Computed values

compound, symmetry, case, experiment, method, remark, formation energy [eV/atom]
hexagonal GST-147, -, -, "formation enthalpy -135.32 kJ/mol, or -0.11687 eV/atom (layered tetradymite-like, 298 K, silver-saturated, extrapolated from 455-505 K, EMF of galvanic cells)", PET-MAD-S 1.6 (machine-learned potential), doubtful: it includes the strain energy of another functional's geometry, -0.12
Al4 Ga1 N6 Sc1, Cm, -, -, GGA-PBE, doubtful: it includes the strain energy of another functional's geometry, -1.27
ordered Cd₀.₂₅Zn₀.₇₅Te, P3m1, -, -, SevenNet-l3i5+D3(BJ) (machine-learned potential), -, -0.37
silver bismuth selenide (AgBiSe₂), P4/mmm, -, "AgBiSe2 (P-3m1): formation enthalpy -94.1 kJ/mol (298 K, EMF)", r2SCAN+rVV10, doubtful: it includes the strain energy of another functional's geometry, -0.23
Mo1 Ti1, C2/m, -, -, PET-OMat-S (machine-learned potential), -, 0.08
Ge4 Ti1 V1, F222, -, -, GGA-PBEsol, -, -0.39
zirconium carbide (ZrC), R3m, -, "ZrC (B1, Fm-3m): formation enthalpy -181.7 kJ/mol (298 K)", RPBE, doubtful: it includes the strain energy of another functional's geometry, -0.38
ordered Ge₀.₇₅Si₀.₂₅, P-3m1, -, -, PW91, doubtful: it includes the strain energy of another functional's geometry, 0.03
ordered MoSe₁.₅Te₀.₅, Pmn2₁, -, -, PET-OMat-S (machine-learned potential), doubtful: it includes the strain energy of another functional's geometry, -0.55
antiperovskite Fe₃AlC, -, -, -, GGA-PBEsol, -, -0.20
Cu1 Mn1 P1, P4/nmm, -, -, WC, doubtful: it includes the strain energy of another functional's geometry, -0.29
Be2 Cd2 Te5 Zn1, R3m, -, -, SevenNet-0 (machine-learned potential), -, -0.39
ordered Ta₀.₂Nb₀.₈N, Cm, -, -, GGA-PBEsol, -, -1.37
Ag5 F13 Ti2, C2/m, -, -, PET-MAD-S 1.6 (machine-learned potential), -, -2.43
Ru2Co3Si10, R-3m, -, -, r²SCAN, -, -0.35
Ba1 Eu1 O6 Ti2, P4/mmm, -, -, MACE-MPA-0 (machine-learned potential), -, -3.26
Al1 Ga1 In1 N3, Imm2, -, -, PET-OMat-S (machine-learned potential), -, -0.59
Hf1 Re2 Si2 Zr1, Amm2, -, -, PW91, doubtful: it includes the strain energy of another functional's geometry, -0.76
Ag2 Al1 In1 O4, P1, -, -, SevenNet-l3i5 (machine-learned potential), -, -1.46
Ge6SSe3Te2, Cm, -, -, MACE-MPA-0 (machine-learned potential), -, -0.17
SnGe2, P-3m1, -, -, GGA-PBE, -, 0.04
nickel chloride (NiCl₂), -, 2D sheet, -, GGA-PBE, -, -0.71
Pb2 Te3 Zn1, I4/mmm, -, -, PET-MAD-S 1.6 (machine-learned potential), -, -0.37
Al1 Ti1 W1, P-6m2, -, -, PET-OMat-S (machine-learned potential), -, -0.04
Ge1 O2 Zn1, P3m1, -, -, r²SCAN, -, -1.11
ordered AlP₀.₅As₀.₅, R3m, -, -, GGA-PBE, -, -0.55
Li2BiAsF12, P-1, -, -, PW91, doubtful: it includes the strain energy of another functional's geometry, -2.25
ordered Hf₀.₂₅Zr₀.₇₅O₂, Pm-3m, -, -, GGA-PBEsol, -, -3.48
Sc5N4P, R-3m, -, -, r²SCAN, doubtful: it includes the strain energy of another functional's geometry, -2.00
Ti4Rh5Ni, P4/mmm, -, -, GGA-PBEsol, -, -0.65
Ge1 N2 Zr1, P-6m2, -, -, GGA-PBEsol, -, -0.45
CoIr3Sn4, R3, -, -, PET-OMat-S (machine-learned potential), -, -0.04